* C6MoN2Ti6V [Pm, #6]: PET-OMAD-S (machine-learned potential) formation energy -1.07 eV per atom
* ScSCl [Pmmn], sheet, 1 layer: r2SCAN+D3(BJ) effective mass of electrons 1.08 m0
* La2OS2 [Cmc21, #36], (010) face, 15.3 Å film: HSE06 γ_surf 0.83 J m⁻²
* HfSe2SnTe2 [P3m1, #156], substitutional I impurity at the Te site (next to 3 Sn), 1 in 8: rev-vdW-DF2 substitution energy -0.93 eV
* Hf2OZr [C2, #5]: MACE-MPA-0 (machine-learned potential) volume per atom 17.5 Å^3/atom
* delta′-NTi2 [I41/amd, #141], substitutional In impurity at the Ti site, 1 in 20: PBEsol DOS near EF (about ±0.4 eV) 0.528 states/eV per atom
* SiS2 [P21/c], I substituting for S (site 2 of 2), 1 in 24: HSE06+D3(BJ) calculated largest energy gap near the Fermi level 2.006 eV, calculated energy gap between occupied and unoccupied states 1.448 eV, total spin moment ms of the cell 1 Bohr magnetons, maximum local spin moment 0.254 Bohr magnetons
* B2BaGeO6 [R-3, #148], substitutional Ga impurity at the Ge site, 1 in 7: r²SCAN unit cell dimension a 4.880 angstrom, lattice parameter c 17.13 angstrom, average bond length at the dopant site (6 nearest neighbors) 1.961 angstrom, relative variation of the volume per atom 0.355 %
* Co4Fe3Ni [P-6m2, #187]: PBEsol maximum local spin moment 2.309 Bohr magnetons, E_MAE (easy axis > 0) -0.187 meV/atom, magneto-crystalline anisotropy energy (MAE) per volume (positive values favour an easy axis) -2.822 MJ/m³, orbital magnetic moment of the most magnetic element 0.051 Bohr magnetons
* Fe6Ge4HfSi2 [P6/mmm, #191], substitutional Zn impurity at the Fe site, 1 in 18: optB86b-vdW (remark: doubtful) DOS near EF (about ±0.4 eV) 0.817 states/eV per atom, spin polarization near the Fermi level -8.73 %, total spin moment ms of the cell 3.1 Bohr magnetons, maximum local spin moment 1.674 Bohr magnetons
* Rh3Ru [Pm-3m, #221]: r2SCAN+SOC DOS near EF (about ±0.2 eV) 1.144 states/eV per atom, ⟨vF⟩ 5.106 10⁵ m/s
* ordered Sn0.6Ge0.4 [I-4m2, #119], neutral antisite Ge on the Sn sublattice (site 2 of 3), 30-atom cell, Sn-rich: r2SCAN+D3(BJ) (remark: doubtful: it includes the strain energy of another functional's geometry) defect formation enthalpy ΔHf 0.03 eV
* Cu3Sc2 [I4/mmm, #139]: LDA volume per atom 14.9 Å^3/atom
* SSiTe [P21/c, #14], atomically thin sheet, 2 layers: HSE06+D3 CBM depth below vacuum 3.26 eV
* V3GaO8 [Cm], Ti substituting for V (site 1 of 3), 11.1% Ti: r²SCAN (remark: doubtful: the cells may differ in a second way, such as a distortion that only some of them made, so their differences needn't come from the stated change) calculated energy gap between occupied and unoccupied states 0.185 eV
* C2GeSi4 [Cm, #8], substitutional Sn impurity at the Si site (site 5 of 8), 1 in 24: r²SCAN substitution energy 1.87 eV